* cubic CoSi (cobalt silicide) (space group No. 198), antisite disorder, long-range order parameter 0.50, where 1 is ordered and 0 random, begun with parallel moments: PBEsol (remark: the lattice partly rebuilt itself on relaxing; a cell changed shape, which a film might not allow; not fully relaxed) minimum Co–Co nearest-neighbor distance 2.29 Å, minimum interatomic distance r_min for Co-Si pairs 2.12 Å, minimum Si–Si nearest-neighbor distance 2.32 Å